{"compound": "OH-terminated α-cristobalite SiO₂(101) bearing 4.9 single Si–OH groups per square nanometer", "system": "C atom (in a molecule with no bond to the surface; bonded to 3 H and C; one of 6 alike) of intact adsorbed W(NtBu)2(NMe2)2, coverage 0.61 × 10¹⁴ cm⁻²", "method": "r²SCAN on r²SCAN+rVV10 geometries", "initial-state Bader charge of C (no core hole) [e]": 0.04, "net Bader charge of the core-ionized carbon atom, core-hole charge included [e]": -1.08, "change in adsorbate Bader electron population from the ground state to the core-hole state (overestimates electron transfer)": 0.05, "initial-state C 1s CLS range over like atoms (max − min) [eV]": 0.38}
{"compound": "wurtzite AlN", "system": "N vacancy complexed with a B atom occupying an Al lattice site, charge +2, spin 1/2, about Cs symmetry, nucleus: Al with 4 N at 1.88 to 1.98 Å, 3.09 Å from the atom with the most spin", "method": "PBEsol on HSE06 geometries", "remark": "the isotropic part lacks core polarization", "²⁷Al isotropic hyperfine coupling constant [MHz]": 8.58, "²⁷Al anisotropic hyperfine constant b (A∥ = a + 2b) [MHz]": 0.41}
{"compound": "polar Pca2₁ phase of ZrO₂ with 6.25 cat.% Lu and compensating vacancies on 1.56% of O sites", "system": "(111) film, -2% biaxial strain, Zr₃₀Lu₂O₆₃ SQS cell, homogeneous polarization switching via Pbcm with O crossing the cation planes", "method": "r²SCAN+rVV10", "mean anion displacement relative to the cations [Å]": 0.694, "effective charge per anion over the polarisation reversal path [e]": -2.00}
{"compound": "amorphous In-Ga-O with In:Ga = 2:1", "system": "O atom (of a hydroxyl; neighbours In at 2.26 Å (which has 6 O), In at 2.32 Å (6 O); H at 0.973 Å; 0.97 Å from the defect) at interstitial H (charge +1; as a hydroxyl; nearest metals In at 2.5 Å, Ga at 2.6 Å, In at 2.6 Å, Ga at 2.8 Å and In at 2.8 Å)", "method": "LAK with a full core hole on r²SCAN geometries", "remark": "such values missed their lab check; a learned potential made the glass", "defect-induced shift of the same atom's O K-edge onset [eV]": 1.65, "O K-edge XANES centroid shift (same atom, with defect minus without) [eV]": 0.85}
{"compound": "the transition state of the gas-phase abstraction Cu(P(CH3)3)Cp + O → Cu(P(CH2)(CH3)2)Cp + OH", "system": "triplet path", "method": "ωB97X-D3(BJ)", "r(C–H) for the bond being broken [Å]": 1.36, "C–H Mayer BO (bond being broken)": 0.49, "incipient O–H bond distance [Å]": 1.17, "MBO of the forming O–H bond": 0.50}
{"compound": "amorphous indium gallium zinc oxide with an atomic ratio of In:Ga:Zn = 4:1:1", "system": "O atom (bonded to 1 In, 2 Ga and 1 Zn; 3.05 Å from the defect) at an O vacancy with one H 3.5 Å away (charge -1; as H on metal; the missing O was bonded to 2 In and 1 Ga; the metals nearest to the vacant site are In at 1.7 Å, In at 1.8 Å, In at 2.1 Å, In at 3.0 Å and In at 3.6 Å)", "method": "LAK on r²SCAN geometries", "remark": "such values missed their lab check; a learned potential made the glass; it may ionize in a larger cell; metals trap two of the electrons, and in HSE06 such forms are almost never as stable as charge +1", "C_Q (e²qQ/h) of ¹⁷O [MHz]": 4.14}
{"compound": "single S adatom on the Al(110) surface", "method": "transition-state theory on PBEsol with r²SCAN+rVV10's prefactor", "remark": "the same calculation in r2SCAN+rVV10 missed its lab check on barriers", "single-path hopping rate in the second most favorable direction at 25 °C [s⁻¹]": 280000, "single-path hopping rate in the second most favorable direction at 100 °C [s⁻¹]": 7.2e+06, "single-path hopping rate in the second most favorable direction at 250 °C [s⁻¹]": 2.9e+08, "single-path hopping rate in the second most favorable direction at 400 °C [s⁻¹]": 2.2e+09}
{"compound": "O vacancy near an interface of the ZrO₂/SiO₂/Si(001) stack", "system": "a-SiO₂, 0.4 Å from interface 3, the 2nd SiO₂/ZrO₂ interface, 1 Si + 2 Zr nearest neighbours", "method": "HISS", "remark": "one site in one model; a metastable level in HSE06; not converged with the cell's size; the same calculation in HSE06 missed its lab check", "ε(+2/+1) − E_VBM, Si [eV]": 0.94}
{"compound": "wurtzite-structure GaN containing 12.5 at.% magnesium and 4.17 at.% tungsten relative to total cations", "system": "stress-free, Ga₄₀Mg₆W₂N₄₈ SQS supercell, one configuration", "method": "DFT (PBEsol)", "remark": "not checked against measurements", "a [Å]": 3.221, "c-axis lattice constant [Å]": 5.203}
{"compound": "O vacancy with added H and F near the interface of nitrided SiO2 on the polar faces of 4H-SiC", "system": "0.9 Å deep in nitrided amorphous SiO₂, counted from interface 1 (Si face (0001) of 4H-SiC)", "method": "HSE06 hybrid DFT", "remark": "one site in one model; not checked against measurements", "passivation reaction energy (negative if exothermic) exchanging atoms with H2 molecules and F2 molecules (Fermi level at mid-gap of 4H-SiC) [eV]": -5.17, "passivation reaction energy (negative if exothermic) from HF (Fermi level at mid-gap of 4H-SiC) [eV]": -2.26}
{"compound": "Ru substituting for Ti at the coincidence interface of C54 TiSi2(001) with Ti-terminated TiN(111)", "system": "one solute atom per 1.38 nm², matched at 7:19 surface cells, rotated by 4.2°, TiN strained by -3.1% and -3.6%, with a the shortest axis and c the longest", "method": "r2SCAN meta-GGA", "remark": "this method missed its lab check; an idealized interface, with no sites tried inside the TiN; may not be fully relaxed; the host has moments that may be an artifact; the interface was relaxed in a higher electronic state; the conductor would break within itself first", "ΔW_sep per solute atom (Rice-Wang), solute on the TiN fracture surface, negative for embrittlement [eV]": 2.28, "ΔW_sep (solute on the TiN fracture surface) [J/m^2]": 0.27}
{"compound": "a-InGaZnO₄ (cooling rate 3 K/ps)", "system": "24 In atoms, sample 6, generated by quenching, no defect introduced", "method": "r2SCAN meta-GGA", "remark": "not checked against measurements; a learned potential made the glass", "SD over atoms of the In 1s chemical shift (initial state) [eV]": 0.35, "lowest initial-state In 1s core-level shift (CLS) with respect to the mean binding energy [eV]": -0.52, "most positive initial-state In 1s chemical shift from the average binding energy of these indium atoms [eV]": 0.70}
{"compound": "gaseous BH2(NiPr2)⁺", "system": "doublet, cation of: (diisopropylamino)borane", "method": "ωB97X-D3(BJ)", "zero-point energy [eV]": 5.889}
{"compound": "gaseous HfCl2(NEtMe)", "system": "name: dichloro(ethylmethylamido)hafnium", "method": "binary-encounter-Bethe (BEB) theory on G0W0 levels//ωB97X-D3(BJ)", "remark": "not checked against measurements", "total electron-impact ionization cross section at 8 eV [Å²]": 0.183, "total electron-impact ionization cross section at 10 eV [Å²]": 0.650, "total electron-impact ionization cross section at 12 eV [Å²]": 1.35, "total electron-impact ionization cross section at 15 eV [Å²]": 4.19, "total electron-impact ionization cross section at 20 eV [Å²]": 9.48, "total electron-impact ionization cross section at 30 eV [Å²]": 16.6}
{"compound": "amorphous indium gallium zinc oxide with an atomic ratio of In:Ga:Zn = 2:1:3", "system": "O atom (bonded to 3 In and 1 Zn; 3.04 Å from the defect) at an O vacancy holding two H (charge 0; as two H on metals; the missing O was bonded to 2 In and 2 Zn; nearest metals In at 2.2 Å, In at 2.2 Å, Zn at 2.4 Å, Zn at 3.1 Å and Zn at 3.1 Å)", "method": "LAK on r²SCAN geometries", "remark": "such values missed their lab check; a learned potential made the glass", "C_Q (e²qQ/h) of ¹⁷O [MHz]": 2.05}
{"compound": "4H-SiC", "system": "vanadium atom occupying a Si lattice site, 4H polytype, charge -1, spin 1, on the quasi-cubic site of Si, about C3v symmetry, nucleus: Si with 4 C at 1.85 to 1.91 Å, 3.14 Å from the atom with the most spin, mean of 3 alike", "method": "HSE06 hybrid DFT", "Voronoi spin population of the atom [electrons]": 0.008, "Ns↑ − Ns↓ in the atom's PAW sphere [electrons]": 0.003, "site-projected net spin of p character (PAW sphere) [electrons]": 0.004}